{"formula": "Ga2LaYO6", "sg": "R32, rhombohedral", "xc": "MACE-MPA-0 (machine-learned potential)", "remark": "doubtful: the cell and its end members may not have kept one structure", "mixing enthalpy with respect to R-3c GaYO3 and R-3c GaLaO3 [meV per atom]": 3.899}